Compound, Space group, Method, Result
Y5Sb3, Pnma, r²SCAN+rVV10, partial DOS of Y 4d states at EF per eV and Y atom 0.94; partial DOS of Sb 5s states at EF per eV and Sb atom 0.006; partial DOS of Sb 5p states at EF per eV and Sb atom 0.081
SnSr2TeSe5, Cmc21, r²SCAN+rVV10, partial DOS of Sr 4d states at EF per eV and Sr atom 0.024; partial DOS of Sn 5s states at EF per eV and Sn atom 0.13; partial DOS of Sn 5p states at EF per eV and Sn atom 0.11; partial DOS of Te 5s states at EF per eV and Te atom 0.010; partial DOS of Te 5p states at EF per eV and Te atom 0.22; partial DOS of Se 4p states at EF per eV and Se atom 0.084
Ti3MnCo4, R-3m, r2SCAN, partial DOS of Ti 3d states at EF per eV and Ti atom 0.53; partial DOS of Mn 3d states at EF per eV and Mn atom 0.23; partial DOS of Co 3d states at EF per eV and Co atom 0.13
Ba2Ir4In13, Cmc21, r2SCAN, partial DOS of Ba 5d states at EF per eV and Ba atom 0.26; partial DOS of Ir 5d states at EF per eV and Ir atom 0.37; partial DOS of In 5s states at EF per eV and In atom 0.036; partial DOS of In 5p states at EF per eV and In atom 0.21